First-principles data

Within a calculation of effective masses (r2SCAN on HSE06's structure, without spin-orbit coupling), orthorhombic KAuS (space group No. 63) is found to have a smallest principal effective mass of holes of 0.51 m₀, a maximum eigenvalue of the hole effective-mass tensor of 5.42 m₀, a hole DOS mass of 1.56 m₀, a splitting between the top two valence bands at the VBM of 1.46 eV and a closest approach in energy of the top valence band to the next lower band around the VBM of 1.31 eV.

trigonal Ge2Cl (space group No. 164) was studied in r2SCAN+D4, where its smallest principal effective mass of holes equals 0.32 m₀, its maximum eigenvalue of the hole effective-mass tensor equals 9.10 m₀, its splitting between the top two valence bands at the VBM equals 0.00 eV and its average in-plane me* equals 0.08 m₀.

Within a calculation of effective masses (r2SCAN on HSE06's structure, without spin-orbit coupling), trigonal InSnSbO6 (space group No. 149) is found to have a smallest principal effective mass of holes of 1.54 m₀, a maximum eigenvalue of the hole effective-mass tensor of 16.05 m₀, a splitting between the top two valence bands at the VBM of 0.48 eV, a minimum vertical separation between the two lowest conduction bands near the CBM (r2SCAN) of 4.97 eV and a closest approach in energy of the top valence band to the next lower band around the VBM of 0.08 eV.

Within a calculation of effective masses (r2SCAN on HSE06's structure, without spin-orbit coupling), rhombohedral PbZn(BO3)2 (space group No. 148) is found to have a smallest principal effective mass of holes of 1.34 m₀, a maximum eigenvalue of the hole effective-mass tensor of 2.85 m₀, a splitting between the top two valence bands at the VBM of 0.66 eV, a minimum vertical separation between the two lowest conduction bands near the CBM (r2SCAN) of 4.71 eV and a closest approach in energy of the top valence band to the next lower band around the VBM of 0.36 eV.

orthorhombic LuTeCl (space group No. 59) was studied in a calculation of effective masses (r2SCAN on HSE06+D3's structure, without spin-orbit coupling), where its smallest principal effective mass of holes equals 0.20 m₀, its maximum eigenvalue of the hole effective-mass tensor equals 7.33 m₀, its splitting between the top two valence bands at the VBM equals 0.95 eV, its smallest splitting between the lowest and next conduction bands near the conduction band minimum equals 0.00 eV and its closest approach in energy of the top valence band to the next lower band around the VBM equals 0.87 eV.

monoclinic YInGe2O7 (space group No. 5) was studied in a calculation of effective masses (r2SCAN on HSE06's structure, without spin-orbit coupling), where its smallest principal effective mass of holes equals 1.25 m₀, its maximum eigenvalue of the hole effective-mass tensor equals 5.82 m₀, its splitting between the top two valence bands at the VBM equals 0.43 eV, its smallest splitting between the lowest and next conduction bands near the conduction band minimum equals 2.84 eV and its closest approach in energy of the top valence band to the next lower band around the VBM equals 0.20 eV.

Within a calculation of effective masses (r2SCAN on HSE06's structure, without spin-orbit coupling), trigonal Th2N2S (space group No. 164) is found to have a smallest principal effective mass of holes of 0.66 m₀, a maximum eigenvalue of the hole effective-mass tensor of 34.84 m₀, a splitting between the top two valence bands at the VBM of 1.72 eV, a smallest splitting between the lowest and next conduction bands near the conduction band minimum of 1.57 eV and a closest approach in energy of the top valence band to the next lower band around the VBM of 0.84 eV.

Within a calculation of effective masses (r2SCAN on HSE06+D3's structure, without spin-orbit coupling), trigonal In3AsSe3 (space group No. 156) is found to have a smallest principal effective mass of holes of 0.73 m₀, a maximum eigenvalue of the hole effective-mass tensor of 18.74 m₀, a splitting between the top two valence bands at the VBM of 0.00 eV, a smallest splitting between the lowest and next conduction bands near the conduction band minimum of 1.45 eV and a closest approach in energy of the top valence band to the next lower band around the VBM of 0.00 eV.

rhombohedral InSiS (space group No. 166) was studied in a calculation of effective masses (r2SCAN on HSE06's structure, without spin-orbit coupling), where its smallest principal effective mass of holes equals 0.26 m₀, its maximum eigenvalue of the hole effective-mass tensor equals 3.43 m₀, its splitting between the top two valence bands at the VBM equals 0.40 eV, its smallest splitting between the lowest and next conduction bands near the conduction band minimum equals 1.07 eV, its closest approach in energy of the top valence band to the next lower band around the VBM equals 0.30 eV and its absolute CBM offset between spin channels equals 0.00 eV.

orthorhombic Sc3AsSe2Br2 (space group No. 71) was studied in a calculation of effective masses (r2SCAN on HSE06+D3's structure, without spin-orbit coupling), where its smallest principal effective mass of holes equals 0.19 m₀, its splitting between the top two valence bands at the VBM equals 0.21 eV, its smallest splitting between the lowest and next conduction bands near the conduction band minimum equals 0.17 eV, its closest approach in energy of the top valence band to the next lower band around the VBM equals 0.15 eV and its mean m* of the heavier charge carrier (r²SCAN) equals 0.68 m₀.

orthorhombic AlAsO4 (space group No. 63) was studied in a calculation of effective masses (r2SCAN on HSE06's structure, without spin-orbit coupling), where its smallest principal effective mass of holes equals 1.02 m₀, its maximum eigenvalue of the hole effective-mass tensor equals 18.83 m₀, its splitting between the top two valence bands at the VBM equals 0.12 eV, its smallest splitting between the lowest and next conduction bands near the conduction band minimum equals 1.84 eV and its closest approach in energy of the top valence band to the next lower band around the VBM equals 0.00 eV.

Within a calculation of effective masses (r2SCAN on HSE06's structure, without spin-orbit coupling), orthorhombic Cd2SnO4 (space group No. 55) is found to have a smallest principal effective mass of holes of 1.84 m₀, a maximum eigenvalue of the hole effective-mass tensor of 36.78 m₀, a splitting between the top two valence bands at the VBM of 0.02 eV, a smallest splitting between the lowest and next conduction bands near the conduction band minimum of 2.94 eV, a closest approach in energy of the top valence band to the next lower band around the VBM of 0.00 eV and an absolute CBM offset between spin channels of 0.00 eV.